Relaxed structures from a DFT study of interstitial H near the interface of amorphous HfO2 on monolayer WS2

They can include metastable forms and reference structures, such as a clean host or a free molecule. Learned potentials proposed many of the starting structures, and made any amorphous part.

A periodic cell (H9Hf46O96S32W16, net moment 1 μB), relaxed in r2SCAN+rVV10:
199
Lattice="12.6808 0 0 0 10.9819 0 0 0 19.6542" pbc="T T T"
S 7.665 1.427 1.439
S 1.385 1.405 1.519
S 4.532 1.414 1.533
S 10.886 1.389 1.548
S 6.117 4.149 1.514
S 9.315 4.127 1.508
S 12.484 4.127 1.514
S 1.394 6.884 1.506
S 4.53 6.92 1.546
S 7.711 6.901 1.487
S 10.898 6.863 1.462
S 12.519 9.638 1.475
S 2.987 9.655 1.515
S 6.134 9.665 1.534
S 9.336 9.678 1.513
S 2.958 4.146 1.551
W 9.299 5.978 3.043
W 10.956 8.686 3.024
W 12.506 0.449 3.071
W 2.951 0.495 3.096
W 6.146 0.519 3.087
W 9.187 0.558 3.064
W 1.375 3.225 3.106
W 4.546 3.24 3.1
W 7.707 3.22 3.061
W 10.893 3.238 3.089
W 2.965 5.98 3.098
W 6.137 5.99 3.071
W 12.474 5.972 3.06
W 1.399 8.717 3.061
W 4.559 8.746 3.096
W 7.724 8.729 3.054
S 10.854 1.373 4.63
S 6.148 4.165 4.636
S 9.295 4.16 4.631
S 12.468 4.162 4.649
S 1.377 6.892 4.641
S 4.566 6.904 4.647
S 7.733 6.908 4.616
S 10.877 6.882 4.602
S 9.342 9.633 4.555
S 12.501 9.603 4.607
S 1.353 1.385 4.652
S 4.544 1.407 4.66
S 7.676 1.446 4.697
S 2.971 4.154 4.674
S 2.965 9.635 4.652
S 6.162 9.65 4.652
H 8.981 10.094 6.663
H 11.36 7.428 6.885
H 8.951 3.413 7.145
O 2.454 2.018 7.249
O 11.91 10.662 7.303
O 12.034 2.583 7.383
H 6.281 5.44 7.389
O 12.175 7.506 7.401
O 9.138 10.742 7.364
Hf 10.708 1.184 7.475
O 1.567 4.749 7.637
O 6.67 6.314 7.56
O 3.62 6.624 7.601
O 5.319 3.875 7.776
O 8.895 2.853 7.94
O 4.303 9.769 7.858
O 1.91 9.754 8.018
Hf 3.583 4.734 8.229
Hf 3.093 0.503 8.33
O 5.157 1.088 8.272
Hf 1.029 2.838 8.361
O 11.041 4.98 8.404
Hf 12.66 9.284 8.44
O 7.543 8.957 8.52
Hf 6.575 2.599 8.646
Hf 0.116 5.83 8.59
Hf 3.268 8.182 8.681
Hf 5.972 10.207 8.861
O 1.31 7.491 9.121
O 7.486 0.679 9.258
O 1.019 1.105 9.333
Hf 7.167 7.018 9.276
O 10.426 0.745 9.404
O 9.102 6.444 9.436
O 10.7 8.852 9.445
Hf 9.087 10.057 9.404
O 3.005 3.19 9.559
Hf 9.573 4.413 9.616
O 7.429 4.455 9.572
O 5.264 8.044 9.622
O 0.699 4.262 10.015
O 3.622 5.601 10.108
O 3.149 0.168 10.335
O 0.437 9.675 10.406
O 5.937 2.553 10.523
O 12.155 6.553 10.464
O 11.134 3.223 10.569
O 3.049 8.267 10.849
O 5.788 10.578 10.799
Hf 10.199 7.367 10.95
O 8.444 8.551 10.89
O 8.551 2.68 10.975
O 6.501 6.246 11.138
Hf 1.151 0.503 11.213
Hf 0.884 7.898 11.223
Hf 10.299 1.592 11.252
O 8.872 10.943 11.323
Hf 7.097 1.085 11.424
Hf 2.79 4.04 11.363
O 10.219 5.347 11.41
Hf 4.59 6.884 11.37
Hf 6.793 4.188 11.552
Hf 12.159 4.701 11.659
Hf 4.032 10.141 11.839
O 1.467 5.562 11.994
O 1.75 2.306 12.096
O 11.998 0.762 12.203
O 4.804 4.407 12.212
O 11.629 8.255 12.201
O 5.254 8.579 12.489
O 2.077 10.245 12.527
Hf 8.267 9.328 12.783
O 6.806 2.467 13.037
O 8.145 4.705 13.05
O 9.264 7.404 13.031
O 4.511 0.558 13.09
O 1.456 7.921 13.112
O 7.144 10.912 13.204
O 9.734 1.76 13.253
O 3.727 6.606 13.252
O 12.284 3.596 13.376
O 9.98 9.847 13.547
O 2.735 4.058 13.646
O 12.16 6.156 13.707
Hf 1.759 6.091 14.046
Hf 11.043 0.517 14.112
Hf 1.312 2.609 14.142
Hf 10.991 7.89 14.097
O 5.995 5.983 14.227
Hf 8.462 3.054 14.305
Hf 4.588 4.506 14.434
Hf 8.028 6.299 14.421
Hf 5.066 7.808 14.359
O 7.203 8.337 14.429
Hf 1.681 9.463 14.415
Hf 5.866 0.884 14.467
O 1.716 0.551 14.691
O 12.229 9.64 14.766
O 3.567 9.113 14.887
O 4.758 2.533 15.104
Hf 11.537 4.769 15.204
O 9.977 6.175 15.163
O 12.405 1.764 15.309
O 0.912 4.554 15.351
O 1.347 7.551 15.438
O 10.155 3.253 15.454
O 7.79 4.55 15.535
O 3.368 5.754 15.543
O 7.487 1.805 15.563
H 12.167 9.844 15.732
O 5.705 10.28 15.684
O 10.113 0.539 15.82
O 9.934 8.713 15.909
O 2.25 2.606 16.119
O 5.234 7.798 16.397
O 11.972 6.53 16.465
O 7.844 6.933 16.506
O 5.278 4.502 16.616
Hf 7.066 8.882 16.647
Hf 1.318 0.731 16.729
O 1.649 9.675 16.681
Hf 3.9 9.504 16.913
Hf 11.203 2.069 17.025
Hf 4.237 2.498 17.089
O 11.8 4.061 17.172
Hf 10.165 7.115 17.162
O 8.052 10.531 17.189
O 12.062 0.042 17.264
O 3.355 0.541 17.301
Hf 1.202 3.973 17.321
Hf 0.828 7.707 17.317
Hf 7.197 5.076 17.371
Hf 10.186 10.194 17.422
Hf 7.724 1.563 17.541
Hf 3.791 5.962 17.495
O 3.049 7.895 17.833
O 5.786 1.601 17.912
O 1.606 5.9 17.892
O 0.501 2.17 17.995
O 11.592 8.467 17.964
O 7.862 3.438 18.142
O 3.227 3.983 18.078
O 9.767 1.233 18.21
O 5.641 9.421 18.186
O 9.157 5.662 18.254
O 8.925 8.514 18.281
O 5.664 6.059 18.536
H 9.52 4.912 18.741
H 5.841 10.238 18.666
H 5.807 6.739 19.206
H 8.817 8.42 19.236

A periodic cell (H9Hf46O96S32W16, charge +1), relaxed in HSE06+D3(BJ):
199
Lattice="12.6808 0 0 0 10.9819 0 0 0 19.6542" pbc="T T T"
S 1.178 1.393 1.54
S 4.342 1.393 1.535
S 7.518 1.394 1.537
S 2.757 4.128 1.545
S 5.931 4.132 1.527
S 9.117 4.129 1.548
S 12.28 4.129 1.54
S 1.186 6.872 1.52
S 4.338 6.891 1.537
S 7.521 6.89 1.523
S 10.693 6.868 1.529
S 2.771 9.64 1.521
S 5.929 9.64 1.548
S 12.279 9.64 1.522
S 10.691 1.402 1.569
S 9.089 9.66 1.567
W 2.76 0.479 3.089
W 5.928 0.483 3.091
W 9.092 0.49 3.106
W 12.283 0.473 3.092
W 1.18 3.217 3.102
W 4.35 3.221 3.085
W 7.515 3.227 3.082
W 10.699 3.235 3.109
W 2.766 5.966 3.082
W 5.934 5.97 3.071
W 9.1 5.971 3.078
W 12.284 5.967 3.08
W 1.188 8.707 3.062
W 4.346 8.719 3.084
W 7.505 8.711 3.085
W 10.697 8.706 3.064
S 1.174 1.38 4.643
S 4.344 1.394 4.641
S 7.5 1.406 4.648
S 10.687 1.39 4.649
S 2.777 4.141 4.641
S 5.933 4.148 4.625
S 9.095 4.151 4.641
S 12.287 4.158 4.648
S 1.192 6.886 4.627
S 4.355 6.883 4.626
S 7.513 6.883 4.626
S 10.685 6.882 4.616
S 2.758 9.622 4.629
S 5.927 9.63 4.645
S 9.104 9.602 4.604
S 12.289 9.603 4.603
H 9.021 10.126 6.697
H 11.284 7.452 6.939
H 9.006 3.413 7.135
O 2.508 2.065 7.216
O 12.056 2.593 7.329
O 12.15 7.543 7.345
O 11.898 10.692 7.256
H 6.321 5.433 7.447
O 9.16 10.791 7.375
Hf 10.721 1.219 7.548
O 1.616 4.788 7.614
O 6.761 6.289 7.557
O 3.655 6.626 7.669
O 5.354 3.898 7.816
O 4.327 9.828 7.819
O 8.951 2.83 7.907
O 1.92 9.816 7.947
Hf 3.118 0.558 8.313
O 5.203 1.113 8.264
Hf 1.046 2.881 8.315
Hf 3.615 4.733 8.293
O 11.025 5.037 8.318
Hf 12.663 9.318 8.379
O 7.594 8.989 8.496
Hf 0.124 5.851 8.555
Hf 3.257 8.261 8.603
Hf 6.616 2.611 8.666
Hf 6.005 10.226 8.838
O 1.297 7.558 9.045
O 7.523 0.684 9.278
O 1.071 1.149 9.292
Hf 7.24 7.053 9.252
O 9.141 6.449 9.439
O 10.736 8.849 9.416
Hf 9.134 10.061 9.418
O 10.476 0.735 9.451
O 5.331 8.096 9.548
O 2.979 3.209 9.592
O 7.526 4.396 9.577
Hf 9.65 4.43 9.589
O 0.557 4.272 9.854
O 3.767 5.512 10.191
O 3.185 0.203 10.322
O 0.449 9.749 10.337
O 5.992 2.553 10.541
O 12.243 6.558 10.465
O 11.127 3.203 10.583
O 3.085 8.312 10.713
O 5.813 10.562 10.776
Hf 10.26 7.358 10.95
O 8.492 8.54 10.871
O 8.571 2.648 11.055
O 6.522 6.223 11.082
Hf 1.193 0.546 11.172
Hf 4.652 7.004 11.237
Hf 0.899 7.996 11.152
Hf 10.326 1.586 11.329
O 8.914 10.925 11.343
Hf 7.131 1.064 11.427
O 10.296 5.351 11.371
Hf 3.039 3.958 11.47
Hf 6.911 4.165 11.569
Hf 12.241 4.671 11.618
Hf 4.068 10.212 11.849
O 1.568 5.333 11.962
O 1.838 2.292 12.11
O 11.674 8.289 12.142
O 12.064 0.779 12.216
O 4.968 4.189 12.328
O 5.218 8.591 12.495
O 2.096 10.231 12.461
Hf 8.315 9.304 12.767
O 4.583 0.675 13.02
O 9.336 7.404 13.02
O 1.593 7.856 12.982
O 6.925 2.434 13.083
O 8.255 4.69 13.083
O 3.813 6.482 13.075
O 7.156 10.861 13.181
O 9.851 1.727 13.318
O 12.362 3.597 13.383
O 12.249 6.167 13.634
O 9.975 9.819 13.616
O 2.857 3.995 13.71
Hf 1.863 6.039 13.937
Hf 11.219 0.368 14.133
Hf 1.369 2.591 14.134
Hf 11.137 7.96 14.089
O 6.105 5.952 14.203
Hf 8.601 3.036 14.324
Hf 5.007 7.679 14.296
Hf 1.671 9.434 14.337
Hf 5.943 0.949 14.41
Hf 4.722 4.456 14.437
Hf 8.13 6.309 14.411
O 7.224 8.327 14.393
O 12.334 9.611 14.507
O 1.75 0.525 14.67
O 3.63 9.125 14.815
O 4.835 2.515 15.173
Hf 11.649 4.847 15.16
O 10.058 6.242 15.188
O 1.017 4.572 15.329
O 1.49 7.515 15.309
O 12.474 1.731 15.357
O 3.563 5.873 15.43
O 10.271 3.34 15.458
O 7.556 1.826 15.592
O 7.924 4.604 15.573
O 5.721 10.395 15.682
O 10.155 0.637 15.78
O 10.234 8.772 16.023
O 2.288 2.554 16.113
O 5.297 7.822 16.316
O 12.08 6.647 16.364
Hf 7.009 8.952 16.482
O 5.386 4.552 16.607
O 7.984 7.095 16.614
O 1.715 9.641 16.642
Hf 1.291 0.687 16.7
Hf 3.933 9.526 16.825
Hf 11.263 2.165 17.003
Hf 4.262 2.392 17.116
O 11.906 4.139 17.155
Hf 10.297 7.131 17.188
Hf 1.102 7.649 17.211
O 3.348 0.517 17.318
Hf 1.296 3.945 17.285
Hf 10.188 10.357 17.344
O 8.07 10.454 17.334
O 12.065 0.068 17.415
Hf 7.283 5.131 17.375
Hf 3.928 5.919 17.43
Hf 7.734 1.593 17.558
O 1.795 5.856 17.816
O 3.172 7.875 17.763
O 5.811 1.546 17.986
O 0.546 2.192 17.98
O 3.333 3.942 18.034
O 5.657 9.417 18.127
O 9.756 1.37 18.156
O 7.795 3.462 18.182
O 9.25 5.667 18.25
O 12.044 8.035 18.309
O 5.737 6.138 18.534
H 5.858 10.262 18.545
O 9.665 8.64 18.569
H 9.615 4.919 18.73
H 5.858 6.939 19.05
H 11.926 8.524 19.128
H 8.842 8.62 19.056

A periodic cell (H9Hf46O96S32W16, charge +1), relaxed in HSE06+D3(BJ):
199
Lattice="12.6808 0 0 0 10.9819 0 0 0 19.6542" pbc="T T T"
S 1.353 1.461 1.529
S 4.503 1.466 1.532
S 7.67 1.461 1.508
S 10.865 1.469 1.533
S 2.927 4.2 1.549
S 6.087 4.199 1.522
S 9.28 4.188 1.521
S 12.453 4.192 1.521
S 1.357 6.942 1.51
S 7.673 6.944 1.5
S 10.862 6.93 1.486
S 4.498 6.963 1.542
S 2.944 9.71 1.516
S 6.088 9.711 1.534
S 9.274 9.716 1.499
S 12.463 9.707 1.485
W 9.266 6.034 3.043
W 1.355 8.777 3.048
W 7.68 8.777 3.045
W 10.873 8.773 3.018
W 2.926 0.546 3.086
W 9.261 0.55 3.055
W 12.448 0.534 3.069
W 6.094 0.551 3.078
W 1.344 3.285 3.093
W 4.516 3.289 3.088
W 7.682 3.291 3.06
W 10.864 3.296 3.082
W 2.93 6.035 3.084
W 6.097 6.037 3.066
W 12.448 6.032 3.055
W 4.514 8.788 3.082
S 1.328 1.444 4.628
S 10.839 1.445 4.617
S 4.513 1.458 4.639
S 7.682 1.465 4.617
S 2.936 4.207 4.644
S 6.109 4.213 4.621
S 9.264 4.216 4.614
S 12.442 4.222 4.629
S 1.343 6.956 4.616
S 4.523 6.953 4.628
S 7.69 6.956 4.601
S 10.846 6.954 4.575
S 2.921 9.689 4.625
S 6.113 9.694 4.625
S 9.283 9.669 4.556
S 12.448 9.668 4.58
H 9.03 10.093 6.7
H 11.277 7.411 6.939
O 2.471 2.007 7.24
H 9.004 3.378 7.165
O 11.857 10.631 7.282
O 12.036 2.55 7.353
H 6.287 5.397 7.449
O 12.13 7.492 7.373
O 9.123 10.765 7.378
Hf 10.7 1.177 7.576
O 1.575 4.74 7.632
O 6.717 6.257 7.569
O 3.615 6.593 7.651
O 5.311 3.856 7.817
O 4.282 9.77 7.845
O 8.937 2.786 7.927
O 1.88 9.751 7.977
Hf 3.071 0.494 8.334
O 5.15 1.063 8.279
Hf 1.024 2.832 8.344
Hf 3.577 4.707 8.29
O 10.988 4.98 8.362
Hf 12.626 9.265 8.417
O 7.542 8.953 8.507
Hf 0.084 5.8 8.581
Hf 3.224 8.197 8.641
Hf 6.562 2.561 8.678
Hf 5.955 10.186 8.863
O 1.267 7.494 9.084
O 7.476 0.645 9.285
O 1.028 1.093 9.311
Hf 7.181 7.024 9.268
O 10.681 8.808 9.432
Hf 9.081 10.028 9.429
O 10.441 0.694 9.475
O 9.078 6.393 9.46
O 2.948 3.182 9.597
O 7.475 4.328 9.59
Hf 9.598 4.374 9.622
O 5.275 8.05 9.584
O 0.547 4.23 9.907
O 3.682 5.516 10.184
O 3.141 0.159 10.345
O 0.416 9.681 10.378
O 12.179 6.517 10.473
O 5.937 2.501 10.552
O 11.086 3.156 10.617
O 3.038 8.264 10.769
O 5.765 10.529 10.798
O 8.43 8.505 10.879
Hf 10.196 7.317 10.952
O 8.533 2.6 11.088
O 6.468 6.175 11.088
Hf 1.156 0.497 11.197
Hf 0.865 7.919 11.191
Hf 4.601 6.948 11.298
O 8.86 10.886 11.349
Hf 10.281 1.535 11.36
O 10.246 5.31 11.395
Hf 7.08 1.023 11.455
Hf 2.933 3.964 11.457
Hf 6.833 4.119 11.573
Hf 12.182 4.642 11.643
Hf 4.02 10.16 11.874
O 1.494 5.382 11.99
O 1.762 2.284 12.112
O 12.034 0.73 12.239
O 11.621 8.225 12.161
O 4.871 4.194 12.306
O 5.194 8.56 12.51
O 2.054 10.211 12.507
Hf 8.257 9.259 12.788
O 9.268 7.364 13.016
O 4.54 0.585 13.082
O 6.849 2.389 13.089
O 8.182 4.638 13.06
O 3.752 6.497 13.144
O 1.512 7.855 13.051
O 7.122 10.83 13.209
O 9.807 1.64 13.362
O 12.28 3.555 13.408
O 9.95 9.791 13.572
O 2.769 3.997 13.7
O 12.185 6.128 13.671
Hf 1.792 6.05 13.997
Hf 11.191 0.303 14.146
Hf 1.31 2.59 14.14
Hf 11.05 7.903 14.073
O 6.015 5.917 14.207
Hf 8.521 2.98 14.305
Hf 5.008 7.701 14.345
Hf 4.633 4.437 14.436
Hf 8.041 6.245 14.405
O 7.165 8.272 14.403
Hf 1.614 9.423 14.394
Hf 5.9 0.863 14.474
O 12.253 9.533 14.596
O 1.724 0.537 14.669
O 3.564 9.083 14.869
O 4.805 2.489 15.152
Hf 11.562 4.775 15.176
O 9.983 6.145 15.152
O 0.934 4.551 15.344
O 12.46 1.694 15.421
O 1.383 7.519 15.397
O 10.198 3.23 15.492
O 7.811 4.488 15.536
O 3.45 5.817 15.478
O 7.547 1.743 15.587
O 5.731 10.278 15.718
O 10.332 0.431 15.913
O 9.783 8.695 15.938
O 2.284 2.602 16.119
O 11.957 6.582 16.395
O 5.246 7.776 16.373
O 7.828 6.877 16.482
O 5.275 4.476 16.625
Hf 7.086 8.849 16.596
Hf 1.385 0.747 16.691
O 1.622 9.69 16.66
Hf 3.928 9.493 16.867
Hf 11.203 2.123 17.038
Hf 4.261 2.506 17.115
Hf 10.124 7.081 17.122
O 11.822 4.096 17.174
Hf 0.806 7.729 17.24
O 3.374 0.535 17.277
Hf 1.226 3.99 17.307
Hf 7.186 5.046 17.35
O 8.053 10.507 17.26
Hf 10.12 10.123 17.422
Hf 3.794 5.998 17.453
Hf 7.718 1.557 17.566
O 12.085 0.093 17.703
O 1.6 5.935 17.843
O 3.05 7.914 17.801
O 11.521 8.47 17.937
O 5.782 1.606 17.971
O 0.547 2.193 17.994
O 3.226 4.021 18.061
O 9.74 1.278 18.195
O 7.832 3.43 18.18
O 5.664 9.345 18.172
O 9.143 5.647 18.263
O 8.86 8.438 18.286
O 5.651 6.072 18.528
H 12.321 0.17 18.634
H 5.881 10.151 18.649
H 9.499 4.875 18.708
H 5.814 6.862 19.05
H 8.695 8.242 19.209

A periodic cell (H9Hf46O96S32W16, net moment 1 μB), relaxed in HSE06+D3(BJ):
199
Lattice="12.6808 0 0 0 10.9819 0 0 0 19.6542" pbc="T T T"
S 1.323 1.437 1.531
S 4.48 1.444 1.532
S 7.647 1.44 1.515
S 2.903 4.175 1.542
S 6.068 4.175 1.525
S 9.259 4.168 1.527
S 12.426 4.167 1.525
S 1.328 6.926 1.506
S 4.475 6.947 1.539
S 7.654 6.926 1.507
S 10.836 6.91 1.498
S 2.918 9.691 1.517
S 6.068 9.694 1.536
S 9.248 9.691 1.53
S 12.438 9.687 1.488
S 10.841 1.445 1.552
W 1.326 8.758 3.046
W 10.865 8.75 3.029
W 2.9 0.529 3.081
W 6.067 0.529 3.078
W 9.226 0.535 3.068
W 12.428 0.502 3.072
W 1.325 3.262 3.089
W 4.487 3.269 3.082
W 7.661 3.271 3.062
W 10.834 3.28 3.088
W 2.904 6.011 3.071
W 6.071 6.014 3.062
W 9.24 6.007 3.051
W 12.425 6.009 3.053
W 4.494 8.773 3.076
W 7.64 8.752 3.054
S 1.307 1.424 4.62
S 4.486 1.44 4.63
S 7.648 1.449 4.621
S 10.816 1.425 4.62
S 2.915 4.191 4.633
S 6.082 4.192 4.612
S 9.238 4.195 4.619
S 12.424 4.202 4.622
S 1.325 6.933 4.603
S 4.495 6.932 4.613
S 7.661 6.929 4.599
S 10.827 6.928 4.576
S 9.258 9.642 4.556
S 12.434 9.646 4.586
S 2.898 9.669 4.615
S 6.082 9.677 4.627
H 8.995 10.126 6.656
H 11.395 7.447 6.805
H 8.961 3.406 7.129
O 2.466 2.047 7.259
O 11.876 10.676 7.292
O 12.017 2.589 7.377
H 6.266 5.441 7.416
O 12.175 7.529 7.363
O 9.123 10.768 7.362
Hf 10.689 1.202 7.513
O 1.574 4.769 7.642
O 6.685 6.299 7.572
O 3.61 6.624 7.678
O 5.302 3.889 7.819
O 8.909 2.839 7.913
O 4.278 9.801 7.856
O 1.883 9.785 7.996
Hf 3.069 0.53 8.337
O 5.143 1.1 8.283
Hf 1.012 2.862 8.346
Hf 3.57 4.734 8.295
O 11.002 5.023 8.368
Hf 12.631 9.3 8.414
O 7.529 8.981 8.507
Hf 0.094 5.844 8.573
Hf 6.56 2.603 8.662
Hf 3.227 8.231 8.658
Hf 5.951 10.224 8.858
O 1.274 7.528 9.112
O 7.469 0.678 9.267
O 1.029 1.132 9.328
Hf 7.173 7.05 9.263
O 10.413 0.736 9.43
O 9.076 6.426 9.436
O 10.683 8.839 9.42
Hf 9.079 10.059 9.4
O 2.956 3.214 9.614
O 7.463 4.384 9.583
Hf 9.59 4.404 9.596
O 5.269 8.08 9.6
O 0.561 4.265 9.911
O 3.679 5.55 10.199
O 3.138 0.183 10.351
O 0.419 9.713 10.382
O 5.938 2.542 10.54
O 12.188 6.548 10.477
O 11.085 3.193 10.589
O 3.042 8.296 10.796
O 5.758 10.567 10.797
Hf 10.193 7.348 10.923
O 8.432 8.531 10.867
O 8.531 2.643 11.05
O 6.477 6.214 11.097
Hf 1.151 0.528 11.207
Hf 0.867 7.959 11.209
Hf 10.279 1.563 11.317
Hf 4.609 6.971 11.312
O 8.852 10.917 11.324
Hf 7.084 1.063 11.432
O 10.241 5.343 11.379
Hf 2.943 3.993 11.469
Hf 6.839 4.156 11.569
Hf 12.178 4.67 11.612
Hf 4.013 10.179 11.872
O 1.492 5.409 12.012
O 1.781 2.304 12.13
O 11.611 8.265 12.129
O 12.017 0.777 12.21
O 4.881 4.24 12.312
O 5.208 8.593 12.524
O 2.044 10.23 12.518
Hf 8.231 9.293 12.769
O 9.255 7.393 13.013
O 4.501 0.603 13.096
O 6.837 2.42 13.065
O 8.184 4.675 13.067
O 1.507 7.877 13.088
O 3.759 6.529 13.158
O 7.103 10.866 13.186
O 9.784 1.692 13.308
O 12.284 3.6 13.38
O 9.915 9.835 13.553
O 2.784 4.034 13.713
O 12.194 6.195 13.742
Hf 1.802 6.066 13.999
Hf 11.01 7.981 14.033
Hf 11.161 0.376 14.144
Hf 1.329 2.602 14.16
O 6.035 5.965 14.215
Hf 8.508 3.003 14.298
Hf 8.068 6.281 14.434
Hf 5.013 7.737 14.363
O 7.188 8.315 14.431
Hf 1.595 9.466 14.414
Hf 5.883 0.895 14.457
Hf 4.645 4.487 14.458
O 12.247 9.607 14.518
O 1.712 0.545 14.705
O 3.529 9.055 14.896
Hf 11.546 4.702 15.136
O 4.796 2.522 15.15
O 10.033 6.179 15.188
O 0.935 4.565 15.331
O 12.44 1.779 15.354
O 10.166 3.237 15.463
O 7.827 4.539 15.538
O 3.448 5.87 15.491
O 1.265 7.535 15.476
O 7.519 1.771 15.563
O 5.69 10.293 15.688
O 10.205 0.525 15.838
H 12.678 6.846 15.753
O 10.038 8.693 15.924
O 2.264 2.612 16.126
O 5.245 7.793 16.394
O 12.074 6.466 16.463
O 7.894 6.953 16.524
O 5.304 4.535 16.602
Hf 7.063 8.888 16.605
Hf 1.307 0.754 16.747
O 1.69 9.694 16.7
Hf 3.936 9.548 16.879
Hf 11.229 2.084 17.058
Hf 4.255 2.484 17.116
O 11.819 4.078 17.136
Hf 10.207 7.115 17.163
O 8.101 10.485 17.176
O 3.362 0.561 17.308
Hf 1.233 4.01 17.306
O 12.102 0.129 17.429
Hf 7.242 5.063 17.37
Hf 0.994 7.826 17.439
Hf 10.292 10.196 17.394
Hf 7.75 1.529 17.535
Hf 3.853 5.992 17.474
O 5.812 1.598 17.927
O 1.693 5.947 17.868
O 3.104 7.953 17.874
O 0.552 2.241 18.013
O 3.263 4.018 18.041
O 11.731 8.397 17.968
O 7.874 3.415 18.125
O 9.761 1.238 18.201
O 9.196 5.656 18.248
O 5.673 9.414 18.163
O 9.106 8.519 18.317
O 5.704 6.043 18.54
H 5.876 10.198 18.681
H 9.547 4.929 18.77
H 5.847 6.66 19.263
H 9.027 8.416 19.269
